First-principles data

Compound & Symmetry & Case & Functional & Result \\
\hline
TiSiN2O & Cm & - & PBEsol & orientationally averaged effective hole mass (harmonic average) 1.535 m_e \\
tetragonal NbK$_{3}$O$_{8}$ & I$\bar{4}$2m & on the lattice of Rb3NbO8 & PBE & electron band mass 2.47 m_e \\